First-principles data

crystal & space group & system & functional & remark & result \\
\hline
4H-silicon carbide & - & O in an interstitial position paired with interstitial C, lowest formation energy configuration for each q & DFT-HSE06 & not checked against measurements & charge-state +2 relaxation volume, Fermi level pinned to the valence band edge 17.8 Å³; ΔV_rel (q = +2, E_F = E_C) 18.5 Å³; sensitivity of the defect formation energy to biaxial tensile strain in the (001) plane, charge state +2, electron chemical potential at the VBM -321 meV/%; strain derivative of the defect formation energy for uniaxial stress along [100] (tensile strain positive), charge state +2, E_F at the VBM, minimum over defect orientations -167 meV/%; maximum strain derivative of the defect formation energy over orientations, uniaxial tension along [100], charge state +2, Fermi level at the VBM -47 meV/% \\
HfO2 (hafnium oxide) & Pca2_1, no. 29 & O-site vacancy paired with Si on the Hf site, lowest formation energy configuration for each q & DFT-HSE06 & not checked against measurements & charge-state +1 relaxation volume, Fermi level pinned to the valence band edge -9.4 Å³; ΔV_rel (q = +1, E_F = E_C) -8.0 Å³ \\